When BaTm2O4 (space group Fd-3m) is calculated with DFT-PBE, the ρ is 7.44 g/cm³ and the energy relative to the most stable decomposition products is 10 meV/atom.
We ran DFT-r2SCAN on Hf4CoP (space group I422, No. 97) and found that its ρ is 12.51 g/cm³, its energy relative to the most stable decomposition products is 57 meV/atom, its energy of cohesion is 6.25 eV/atom and its total density of states (TDOS) at E_F is 0.98 per eV per atom.
We ran DFT-r2SCAN on NbNiP (space group Pnma, No. 62) and found that its ρ is 7.86 g/cm³, its energy relative to the most stable decomposition products is -33 meV/atom, its energy of cohesion is 5.74 eV/atom and its total density of states (TDOS) at E_F is 0.17 per eV per atom.
When VMoCo2B6 (space group Amm2, No. 38) is calculated with DFT-PBE, the ρ is 6.73 g/cm³, the energy relative to the most stable decomposition products is 30 meV/atom, the energy of cohesion is 6.42 eV/atom and the total density of states (TDOS) at E_F is 0.36 per eV per atom.
When KMn2SbTe (space group I4mm) is calculated with DFT-r2SCAN, the ρ is 4.49 g/cm³ and the energy of cohesion is 3.08 eV/atom.
We ran DFT-r2SCAN on scandium niobate (space group I4_1/a, No. 88) and found that its ρ is 5.11 g/cm³, its energy relative to the most stable decomposition products is 30 meV/atom and its energy of cohesion is 6.97 eV/atom.
When Ce3MnBi5 (space group P63/mcm) is calculated with DFT-PBE, the ρ is 9.74 g/cm³, the energy relative to the most stable decomposition products is 56 meV/atom, the energy of cohesion is 3.82 eV/atom and the total density of states (TDOS) at E_F is 2.14 per eV per atom.
When SrCoN (space group Cmcm, No. 63) is calculated with DFT-r2SCAN, the ρ is 4.94 g/cm³ and the energy of cohesion is 4.34 eV/atom.
We ran r²SCAN+D4 on tellurium chloride pentafluoride (space group P-1, No. 2) and found that its ρ is 3.51 g/cm³ and its energy relative to the most stable decomposition products is 7 meV/atom.
We ran DFT-PBE on Cs2TeF6 (space group P-3m1, No. 164) and found that its ρ is 4.29 g/cm³, its energy relative to the most stable decomposition products is -8 meV/atom and its energy of cohesion is 3.68 eV/atom.
We ran r²SCAN+rVV10 on Ca2H3Br (space group P-3m1, No. 164) and found that its ρ is 3.06 g/cm³, its energy relative to the most stable decomposition products is 9 meV/atom and its energy of cohesion is 3.27 eV/atom.
We ran r²SCAN+U on Fe8Ge3O16 (space group P1, No. 1) and found that its ρ is 5.21 g/cm³ and its energy relative to the most stable decomposition products is 30 meV/atom.
We ran DFT-PBE on SmAuGe (space group P6_3mc, No. 186) and found that its ρ is 10.48 g/cm³, its energy relative to the most stable decomposition products is -84 meV/atom and its total density of states (TDOS) at E_F is 0.18 per eV per atom.
We ran r²SCAN+rVV10 on BaBiO2Br (space group P4/mmm, No. 123) and found that its ρ is 6.90 g/cm³, its energy relative to the most stable decomposition products is 134 meV/atom and its energy of cohesion is 4.45 eV/atom.
When Sc4C3 (space group I-43d, No. 220) is calculated with DFT-r2SCAN, the ρ is 3.84 g/cm³, the energy relative to the most stable decomposition products is -56 meV/atom and the energy of cohesion is 6.21 eV/atom.
When Mn2Co3NiSi2 (space group Pn-3m, No. 224) is calculated with DFT-r2SCAN, the ρ is 7.49 g/cm³, the energy relative to the most stable decomposition products is 4 meV/atom, the energy of cohesion is 4.82 eV/atom and the total density of states (TDOS) at E_F is 0.16 per eV per atom.